Simulation summary

We ran DFT (r2SCAN) on Ca3PbSn4O12 (Pm, monoclinic) and found that its bulk modulus B is 165 GPa.
When CaRhO3 (R-3, rhombohedral) is calculated with DFT (r2SCAN), the shear modulus G is 51 GPa and the tensile modulus is 137 GPa.
We ran DFT (r2SCAN) on BaYPd2 (Pmmn, orthorhombic) and found that its bulk modulus B is 29 GPa.
We ran DFT (r2SCAN) on the (110) Nb11VSi11B surface (Amm2, orthorhombic) and found that its specific surface energy is 1.72 J m-2.
When VCu (P4/nmm) is calculated with DFT (r2SCAN), the shear modulus G is 70 GPa and the tensile modulus is 185 GPa.
We ran r2SCAN+U+rVV10 on Fe2O(NO3)4 (C2/c, monoclinic) and found that its magnetization M is 0.00 μB/atom.
When Mg2PCl (I-42d, tetragonal) is calculated with DFT (r2SCAN), the shear modulus G is 9 GPa and the tensile modulus is 24 GPa.
When Bi2Si2O7 (P-1, triclinic) (no spin) is calculated with B3LYP, the formation energy per atom is -2.21 eV per atom.
We ran r2SCANh on Be11RhSe12 (C2, monoclinic) and found that its theoretical E_gap is 0.15 eV.
We ran r2SCAN+U+rVV10 on copper metasilicate (P4/mbm, tetragonal) and found that its maximum local magnetic moment is 0.72 μB, its magnetic polarization J is 0.00 T and its energetic preference for ferromagnetism over the lowest-lying alternative ordering is -4 meV per magnetic atom.
When InGeSiAs (Cc) is calculated with hybrid DFT (HSE06), the theoretical E_gap is 1.09 eV.
We ran DFT (PBEsol) on CeZr3C2N2 (P21/m, monoclinic) and found that its area-averaged γ of the equilibrium crystal shape (ECS) is 1.24 J m-2, its Wulff area fraction of the main facet family is 55 %, its particle flatness (Wulff model) is 1.62, its Wulff shape elongation is 1.01, its equilibrium morphology sphericity is 0.78 and its formation energy of a 5 nm nanoparticle is -1.181 eV per atom.
We ran DFT (r2SCAN) on zirconium mononitride (P63/mmc, hexagonal) and found that its theoretical density is 7.23 g/cm^3, its ΔE vs. competing phases is -92 meV/atom, its cohesive energy E_c is 7.18 eV per atom and its density of states at the Fermi energy is 0.10 per eV per atom. When ZrN (NaCl type, Fm-3m) is measured, the cohesive energy is 7.52 eV per atom. When ZrN (rocksalt, Fm-3m) is measured, the density is 7.3 g/cm³ (X-ray density).
We ran DFT-LDA on Ni11AuSn4Te8 (P63/mmc) and found that its formation energy per atom is -0.24 eV per atom.
When Ca16AuTi15O48 (P-1, triclinic) is calculated with r2SCANh, the V/N is 11.1 Å3/atom.
When H in an interstitial position (H_{i}) in RhSiSe (P21/c, monoclinic) is calculated with the study of a defect (r2SCAN, against HSE06's band edges), the E_form (mid-gap Fermi level, growth conditions favoring the defect) is 1.44 eV.